Nb₃N₅ [Cmcm] was studied in DFT (r2SCAN), where its mean atomic volume equals 12.8 A^3/atom.